PBEsol gives MnFe2Ni in P4/mmm, No. 123 (under biaxial strain of +1.6% in the (001) plane, other dimensions fixed) (remark: doubtful) a mean density of states in a window of roughly ±0.2 eV centred on EF of 1.043 states/eV per atom, an average vF of 3.083 10⁵ m/s, a spin polarization ratio near the Fermi energy of 11.23 %, a maximum spin magnetic moment on a single atom of 1.999 Bohr magnetons, a total energy per atom referenced to zero strain of 6.858 meV/atom and a mean in-plane stress σ∥ (positive = tensile) of 6.231 GPa.
HSEsol predicts that MgLaIrGe2 in I-4m2, No. 119 (uniaxial strain ε = +1.2% along [001]) has a mean density of states in a window of roughly ±0.2 eV centred on EF of 0.306 states/eV per atom, a total energy per atom referenced to zero strain of 1.435 meV/atom and a uniaxial stress (tension positive) of 1.921 GPa.
PBEsol gives Mg2Ir2Ga3 in C2/m, No. 12 a mean density of states in a window of roughly ±0.2 eV centred on EF of 0.380 states/eV per atom.
LDA gives Sc2Co2Zn in Immm, No. 71 a mean density of states in a window of roughly ±0.2 eV centred on EF of 0.741 states/eV per atom.
PBEsol predicts that ScRhPtSn in I-4m2 (+4.5% biaxial strain in the (110) plane, other dimensions held) has a mean density of states in a window of roughly ±0.2 eV centred on EF of 0.518 states/eV per atom, an average vF of 2.567 10⁵ m/s, a total energy per atom referenced to zero strain of 75.72 meV/atom and a mean in-plane stress σ∥ (positive = tensile) of 14.59 GPa.
LDA (VWN) gives HgScAu in P-62m, No. 189 a mean density of states in a window of roughly ±0.2 eV centred on EF of 0.722 states/eV per atom.
r²SCAN gives YNi2Ge in P63/mmc a mean density of states in a window of roughly ±0.2 eV centred on EF of 0.603 states/eV per atom.
PBEsol+SOC predicts that InGaAs2 in Cmmm, No. 65 has a mean density of states in a window of roughly ±0.2 eV centred on EF of 0.476 states/eV per atom.
r²SCAN predicts that Hf2TaPdSi4 in Pmm2 has a mean density of states in a window of roughly ±0.2 eV centred on EF of 0.524 states/eV per atom.
HSE06+D3(BJ) gives ScSbSeTe2 in R-3m a mean density of states in a window of roughly ±0.2 eV centred on EF of 0.053 states/eV per atom.
r²SCAN gives MgPt6Ga in P4/mmm, No. 123 a mean density of states in a window of roughly ±0.2 eV centred on EF of 0.701 states/eV per atom.
r²SCAN predicts that CoPt2Ni6 in C2/m, No. 12 has a mean density of states in a window of roughly ±0.2 eV centred on EF of 0.946 states/eV per atom, a spin polarization ratio near the Fermi energy of -72.56 % and a maximum spin magnetic moment on a single atom of 2.065 Bohr magnetons.
LDA gives NiPtBi3 in P21/m, No. 11 (uniaxial strain ε = +0.75% along [001]) a mean density of states in a window of roughly ±0.2 eV centred on EF of 0.502 states/eV per atom.
LDA (VWN) gives LiCoN in Pmn21, No. 31 a mean density of states in a window of roughly ±0.2 eV centred on EF of 0.500 states/eV per atom.
HSE06 gives Fe2CoMn3 in P2/m, No. 10 (at the lattice parameters of Fe2CoPt3) a mean density of states in a window of roughly ±0.2 eV centred on EF of 0.310 states/eV per atom, a spin polarization ratio near the Fermi energy of -24.76 % and a maximum spin magnetic moment on a single atom of 4.067 Bohr magnetons.
LDA predicts that Lu2Ni3MnGe4 in P-4m2, No. 115 has a mean density of states in a window of roughly ±0.2 eV centred on EF of 0.533 states/eV per atom, a spin polarization ratio near the Fermi energy of -4.20 % and a maximum spin magnetic moment on a single atom of 1.671 Bohr magnetons.
LDA+SOC predicts that WTa in Cmme, No. 67 (at the lattice parameters of WMo) has a mean density of states in a window of roughly ±0.2 eV centred on EF of 0.638 states/eV per atom.
r²SCAN predicts that In2Al2NAs3 in Amm2, No. 38 (remark: doubtful: the average over energy may be far from the value at the Fermi level itself, and can even change the other way) has a mean density of states in a window of roughly ±0.2 eV centred on EF of 0.097 states/eV per atom.
r²SCAN predicts that Sc4Ir3 in R-3m, No. 166 (uniaxial strain ε = +0.5% along [11-20]) has a mean density of states in a window of roughly ±0.2 eV centred on EF of 0.583 states/eV per atom, a total energy per atom referenced to zero strain of 0.202 meV/atom and a uniaxial stress (tension positive) of 0.659 GPa.
HSE06 gives Ta2Ir5Co in Amm2 a mean density of states in a window of roughly ±0.2 eV centred on EF of 0.265 states/eV per atom.
LDA gives MnNi5In4 in P4/mmm a mean density of states in a window of roughly ±0.2 eV centred on EF of 0.547 states/eV per atom, a spin polarization ratio near the Fermi energy of -2.61 % and a maximum spin magnetic moment on a single atom of 3.187 Bohr magnetons.
r²SCAN gives high-temperature tetragonal La2NiO4 (remark: not the ground state) a mean density of states in a window of roughly ±0.2 eV centred on EF of 0.035 states/eV per atom, a spin polarization ratio near the Fermi energy of 39.34 % and a maximum spin magnetic moment on a single atom of 1.659 Bohr magnetons. Measurements on La2NiO4 (phase not stated) find an ordered moment of 1.68 μB (for Ni, neutron diffraction).
LDA predicts that Co3BSn in Pm-3m, No. 221 (+1.5% [001]/[110] shear strain) has a mean density of states in a window of roughly ±0.2 eV centred on EF of 0.636 states/eV per atom, a total energy per atom referenced to zero strain of 0.560 meV/atom and a shear stress of 1.086 GPa.
WC predicts that Mo2AlN in P63/mmc, No. 194 ((11-20) biaxial strain, ε = +2%) has a mean density of states in a window of roughly ±0.2 eV centred on EF of 0.650 states/eV per atom.